Computed values

Within PET-OMat-S (machine-learned potential), a neutral Ti-on-Fe antisite in TiFe4Zn (F-43m) (24-atom cell, from the pure elements) is found to have an energy of formation of 0.51 eV. A neutral Al interstitial in In2Al4P5Sb (P3m1) (36-atom cell, from the pure elements) was studied in DFT-LDA (remark: doubtful: it includes the strain energy of another functional's geometry), where its energy of formation equals 2.61 eV. A neutral Cl monovacancy (V_Cl) (4-fold site) in orthorhombic CsPb2Cl5 (Immm, no. 71) (vs. pure elements, 32 atoms/cell) was studied in SCAN+rVV10 (remark: doubtful: it includes the strain energy of another functional's geometry), where its energy of formation equals 3.58 eV. A neutral Al monovacancy (V_Al) (site 4 of 4) in rhombohedral CdAl4P4Se (R3m, no. 160) (vs. pure elements, 40 atoms/cell) was studied in SevenNet-l3i5+D3(BJ) (machine-learned potential), where its energy of formation equals 4.37 eV. Within optPBE-vdW, a neutral Cu-on-Cr antisite in CrCu7 (Fm-3m) (32-atom cell, Cu-rich) is found to have an energy of formation of -0.02 eV. A neutral Ba monovacancy (V_Ba) (site 2 of 2) in trigonal Ba3PbSn2O9 (P-3m1, no. 164) (vs. pure elements, 30 atoms/cell) was studied in r2SCAN meta-GGA, where its energy of formation equals 10.26 eV. Within HSE06 hybrid DFT, a neutral Au monovacancy (V_Au) (10-fold site) in orthorhombic Rb7Au5O2 (Immm, no. 71) (vs. pure elements, 28 atoms/cell) (remark: doubtful: it includes the strain energy of another functional's geometry) is found to have an energy of formation of 1.62 eV. Neutral interstitial Hf (Hf_i) in monoclinic HfSeTe (C2/m, no. 12) (vs. pure elements, 36 atoms/cell) was studied in r²SCAN+D3(BJ), where its energy of formation equals -0.44 eV. Within HSE06 hybrid DFT, a neutral Hf monovacancy (V_Hf) in tetragonal HfRu2In (P4/mmm, no. 123) (vs. pure elements, 32 atoms/cell) (remark: doubtful: it includes the strain energy of another functional's geometry) is found to have an energy of formation of 5.96 eV. Within HSE06 hybrid DFT, a neutral Ca monovacancy (V_Ca) (site 1 of 2) in tetragonal Ca8As5Se (I-4, no. 82) (vs. pure elements, 28 atoms/cell) (remark: doubtful: it includes the strain energy of another functional's geometry) is found to have an energy of formation of 3.32 eV. The neutral B interstitial (B_i) in tetragonal Mn2Fe2Co (I4/mmm, no. 139) (vs. pure elements, 25 atoms/cell) was studied in vdW-DF2 (remark: doubtful: it includes the strain energy of another functional's geometry), where its energy of formation equals 1.88 eV. A neutral Al monovacancy (V_Al) in tetragonal ordered ZrIn0.5Al0.5 (P4/mmm, no. 123) (vs. pure elements, 32 atoms/cell) was studied in DFT (PBEsol), where its energy of formation equals 2.86 eV. Within PET-OMat-S+D3(BJ) (machine-learned potential), neutral antisite Sb on the P sublattice (Sb_P) (site 3 of 4) in monoclinic Ga7P4Sb3 (Cm, no. 8) (vs. pure elements, 42 atoms/cell) is found to have an energy of formation of 0.54 eV. A neutral Te monovacancy (V_Te) (next to 3 Ge) in rhombohedral Ge2Bi2STe4 (R3m, no. 160) (vs. pure elements, 36 atoms/cell) was studied in DFT-LDA (remark: doubtful: it includes the strain energy of another functional's geometry), where its energy of formation equals 2.51 eV. A neutral O vacancy (6-fold site) in Na2TlFeO4 (P2/m) (32-atom cell, from the pure elements) was studied in HSE06 hybrid DFT, where its energy of formation equals 2.52 eV. Within DFT-LDA, a neutral Y monovacancy (V_Y) (5-fold site) in rhombohedral Y8NSe3S3 (R-3m, no. 166) (vs. pure elements, 30 atoms/cell) (remark: doubtful: it includes the strain energy of another functional's geometry) is found to have an energy of formation of 2.30 eV.